DFT results

## chalcopyrite CuTlTe2, (001) plane strained biaxially by -1.5%
PET-MAD-S 1.6 (machine-learned potential) results
remark: without LO-TO splitting
highest phonon wavenumber at q = 0 (without LO–TO splitting): 183 1/cm

## GeSbSe3 [R-3], +1% axial strain along [1-100] at fixed cross-section
rVV10 results
remark: without LO-TO splitting
highest phonon wavenumber at q = 0 (without LO–TO splitting): 294 1/cm

## ordered Cd0.5Zn0.5Se [P3m1]
DFT-PBEsol results
remark: without LO-TO splitting
highest phonon wavenumber at q = 0 (without LO–TO splitting): 231 1/cm

## CsCl-type RuSi [Pm-3m]
DFT-PBEsol results
remark: without LO-TO splitting
highest phonon wavenumber at q = 0 (without LO–TO splitting): 239 1/cm

## LiAlI4 [I-4], -1% biaxial strain in the (100) plane
DFT-PBEsol results
remark: without LO-TO splitting
highest phonon wavenumber at q = 0 (without LO–TO splitting): 336 1/cm

## SnGe8Si3 [Pmm2]
DFT (r2SCAN) results
remark: without LO-TO splitting
highest phonon wavenumber at q = 0 (without LO–TO splitting): 458 1/cm

## AgSb3O6 [P2/m]
hybrid DFT (HSE06) results
remark: without LO-TO splitting
highest phonon wavenumber at q = 0 (without LO–TO splitting): 697 1/cm

## Zr3PtNi2Zn3 [P-62m]
DFT (r2SCAN) results
remark: without LO-TO splitting
highest phonon wavenumber at q = 0 (without LO–TO splitting): 232 1/cm